Computed values

- adatom of hafnium on the C49 HfSi2(021) surface whose outermost layer is silicon, unreconstructed surface: DFT (r2SCAN) (remark: this method missed its lab check on pure metals' adatoms; a lower path may exist; uses lower magnetic states in which it wasn't relaxed; another, rearranged cut of this plane is lower; this ideal face wouldn't be stable in equilibrium) energy barrier to migration parallel to [100] 1.46 eV, diffusion activation energy Q = E_f + Em along [100], stoichiometric crystal at 300 °C 3.52 eV, Em⊥, migration barrier perpendicular to the [100] direction 2.04 eV, diffusion activation energy Q = E_f + Em across [100], stoichiometric crystal at 300 °C 4.10 eV
- CrB-type NbB (Cmcm), (100) top surface, current along [001], single crystal with fully diffuse surfaces: r2SCAN + a Boltzmann size-effect model (remark: not checked against measurements; its bulk resistivity comes from a calculation that missed its lab check) electrical resistivity as a 5 nm thin film at 295 K 20.4 μΩ·cm, electrical resistivity as a 10 nm thin film at 295 K 14.6 μΩ·cm, electrical resistivity as a 20 nm thin film at 295 K 11.4 μΩ·cm
- gas-phase reaction AlHI2 → AlI + HI: ωB97M(2)//PBE0-D3(BJ) (remark: the same calculation in ωB97M-V missed its lab check on main-group barriers) transition-state enthalpy relative to reactants at 298 K, one step 253.3 kJ/mol
- dissociative ionization of gaseous POCl3 into POCl2 + Cl⁺ + 2 e⁻ by electron impact: CCSD(T)//ωB97X-D3(BJ) (remark: not checked against measurements) Eth (thermochemical, 0 K) 16.58 eV
- unsupported (110) thin film of polar orthorhombic HfO2 (space group Pmn21) with a thickness of 5 metal-atom layers, planes indexed using lattice constants 3.4, 5.1, 3.8 Å, after adsorption of 4 H2O on each face of the 47 Å² cell: r2SCAN+rVV10 (remark: not checked against measurements) ⟨dM–O⟩ for surface μ_3-O 2.10 angstrom, average Bader charge of 3-fold coordinated surface O -1.31 e, ⟨dM–O⟩ for surface μ_4-O 2.18 angstrom, average Bader charge of 4-fold coordinated surface O -1.33 e, average bond length d_avg between surface OH and its 1 coordinating cation 2.15 angstrom, ⟨q_Bader⟩ of μ_1-OH at the surface -0.70 e
- wurtzite GaN containing 41.7 at.% scandium relative to total cations, (0001) layer biaxially strained by +3%, one Ga28Sc20N48 quasirandom cell, no configurational averaging: DFT (LDA) (remark: not checked against measurements) longitudinal wave velocity along the c axis at constant electric displacement 6.54 km s⁻¹
- wurtzite aluminium nitride, O–vacancy complex (O_N–V_N), charge -1, spin 1/2, about Cs symmetry, nucleus: O with 3 Al at 1.81 to 1.89 Å, part of the defect, 2.54 Å from the atom with the most spin: r2SCAN on HSE06 geometries (remark: in a test radical the isotropic part was over 25% off the all-electron value) isotropic hyperfine parameter a for ¹⁷O -11.0 MHz, anisotropic ¹⁷O hyperfine coupling constant b (A∥ = a + 2b) -1.49 MHz
- gaseous HfEt(NMe2)2, name: bis(dimethylamido)(ethyl)hafnium: ωB97M-V//ωB97X-D3(BJ) (remark: not checked against measurements) IP_vert 5.72 eV, adiabatic ionization energy (rearranged cation) 5.26 eV, vertical EA 0.11 eV
- tungsten silicide (#139), C11b-type structure, fully relaxed shear deformation in the (010)[100] system: DFT (r2SCAN) (remark: past the first instability in r2SCAN) smallest tungsten–silicon separation at maximum stress between atoms that were neighbours at zero strain 2.45 angstrom, d_max(W–Si) at peak stress over pairs that are neighbors at zero strain 2.98 angstrom, minimum Si–Si distance at maximum stress among atoms that are neighbors in the unstrained crystal 2.45 angstrom, d_max(Si–Si) at peak stress over the neighbour pairs of the undeformed lattice 2.97 angstrom
- gas-phase reaction Te(iPr)2 + HF → Te(iPr)F + C3H8: transition-state theory on ωB97M(2)//PBE0-D3(BJ) (remark: not checked against measurements; the barrier from the reactants' complex may be much higher) log10 of the pseudo-first-order rate coefficient (s⁻¹) at 200 °C under 100 Pa of the co-reactant -20.7, log10 of the pseudo-first-order rate coefficient (s⁻¹) at 300 °C under 100 Pa of the co-reactant -16.5, log10 of the pseudo-first-order rate coefficient (s⁻¹) at 400 °C under 100 Pa of the co-reactant -13.5
- the gas-phase protolysis SiH(CH3)3 + HCOOH → SiH(CH3)2(OCHO) + CH4: ωB97M-V//ωB97X-D3(BJ) molar reaction enthalpy ΔrH at T = 298 K -103.1 kJ/mol, Gibbs free energy of reaction at 100 °C and 1 bar -95.4 kJ/mol, Gibbs free energy of reaction at 200 °C and 1 bar -92.9 kJ/mol, Gibbs free energy of reaction at 300 °C and 1 bar -90.4 kJ/mol, Gibbs free energy of reaction at 400 °C and 1 bar -87.7 kJ/mol
- cyclo-C(CH2CH3)CH2CH2CH2CH adsorbed on the Al/Ir-terminated IrAl(110) surface: rev-vdW-DF2 ΔZPE_ads -0.01 eV, Bader charge on the adsorbate (net) -0.18 e, adsorption-induced work function change at a coverage of one adsorbate per 1.02 nm² -1.02 eV, highest harmonic vibrational frequency of the adsorbate 3013 cm^-1